compound & space group & theory & result \\
\hline
Li2TiBr6 & R-3 & r2SCAN with spin-orbit coupling & spin splitting at the top of the valence band with the r2SCAN meta-GGA 0.000 meV; r²SCAN linear spin-splitting constant α$_{VBM}$ 0.00 eV Å; Rashba-like share of the spin pattern at the top of the valence band (r2SCAN meta-GGA) 0.00 %; spin splitting at the bottom of the conduction band with the r2SCAN meta-GGA 0.000 meV; linear-in-k spin-splitting parameter of the conduction band edge from r²SCAN 0.00 eV Å \\
rhombohedral In$_2$SnBr$_6$ & R3 & r2SCAN with spin-orbit coupling & spin splitting at the top of the valence band with the r2SCAN meta-GGA 17 meV; r²SCAN linear spin-splitting constant α$_{VBM}$ 0.07 eV Å; Rashba-like share of the spin pattern at the top of the valence band (r2SCAN meta-GGA) 71 %; uniaxial share of the spin texture around the valence band maximum, calculated with r2SCAN 47 %; overall uniaxial spin fraction at the valence band maximum in r²SCAN 47 % \\
orthorhombic Cu$_3$PSe$_2$S$_2$ & Pmn2$_1$ & r2SCAN with spin-orbit coupling & spin splitting at the top of the valence band with the r2SCAN meta-GGA 7 meV; r²SCAN linear spin-splitting constant α$_{VBM}$ 0.10 eV Å; Rashba-like share of the spin pattern at the top of the valence band (r2SCAN meta-GGA) 76 %; uniaxial share of the spin texture around the valence band maximum, calculated with r2SCAN 93 %; overall uniaxial spin fraction at the valence band maximum in r²SCAN 93 % \\
chalcopyrite CaGeN$_2$ & - & r2SCAN with spin-orbit coupling & spin splitting at the top of the valence band with the r2SCAN meta-GGA 0.000 meV; r²SCAN linear spin-splitting constant α$_{VBM}$ 0.01 eV Å; Rashba-like share of the spin pattern at the top of the valence band (r2SCAN meta-GGA) 0.00 %; spin splitting at the bottom of the conduction band with the r2SCAN meta-GGA 0.000 meV; linear-in-k spin-splitting parameter of the conduction band edge from r²SCAN 0.00 eV Å \\
rhombohedral In$_2$Se$_2$S & R3m & r2SCAN with spin-orbit coupling & spin splitting at the top of the valence band with the r2SCAN meta-GGA 0.000 meV; r²SCAN linear spin-splitting constant α$_{VBM}$ 0.00 eV Å; Rashba-like share of the spin pattern at the top of the valence band (r2SCAN meta-GGA) 0.00 %; spin splitting at the bottom of the conduction band with the r2SCAN meta-GGA 0.000 meV; linear-in-k spin-splitting parameter of the conduction band edge from r²SCAN 0.09 eV Å \\